Calculated properties

1. Au3NbSe3Te (R3m): PET-OMat-S+D3(BJ) (machine-learned potential) Voigt–Reuss–Hill shear modulus 17.70 GPa, E$_{VRH}$ 44.55 GPa, elastic constant C$_{11}$ 57.88 GPa, elastic constant C$_{12}$ 21.07 GPa, elastic constant C$_{13}$ 19.36 GPa, elastic constant C$_{33}$ 44.16 GPa
2. WMo$_2$O$_8$ (P$\bar{3}$m1): mTASK reflectance (589 nm) 26.63 %, index of refraction n for 589 nm light 1.240, extinction coefficient at 589 nm 1.320, index of refraction n for 193 nm light 1.529, extinction coefficient at 193 nm 0.926
3. Zr$_3$PtNiMnAl$_3$ (P$\bar{6}$): DFT-r2SCAN crystallographic density D$_x$ 7.434 g/cm3, mean nearest-neighbor separation 2.571 angstrom, unit-cell edge length a 7.087 angstrom, unit-cell parameter c 3.407 angstrom, ⟨d⟩ from the Mn site to its 9 NNs 2.670 angstrom
4. Cd$_2$Hg$_2$STe$_3$ (P3m1), (0001) in-plane biaxial strain of -1%: rMS-RPBEl E(ε) − E(0) 1.634 meV/atom, avg. in-plane stress (+ = tension) -0.689 GPa